First-principles data

[r2SCAN+rVV10] adsorbate-free Ir (111) facet, surface Ir atom (bonded to 9 Ir, and to C of the adsorbate; 0.1 Å above the adsorbate-free surface's top heavy atom) beside the adsorbed product of the step OMe* → H2C=O* + H* (earlier: OMe is adsorbed alone), adsorbed at an areal density of 0.98/nm² (remark: the product may have lower forms): shortest Ir-Ir bond distance = 2.69 angstrom, upper end of the Ir–Ir bond-length range = 2.76 angstrom, Ir–C bond length to the adsorbate = 2.08 angstrom